DFT results

Formula  Symmetry  Method  Result
CaCrGe2O6  P21/c  r2SCAN+U shifted to the HSE06 gap  refractive index at 589 nm (perpendicular to the ab plane) 1.89; refractive index at 589 nm (along b) 1.95; refractive index at 589 nm (along a) 1.97
WSF4  Pca21, orthorhombic  r2SCAN+U+rVV10  hole mass (along b) 9.7 m_e; hole mass (along c) 25 m_e; hole mass (along a) 27 m_e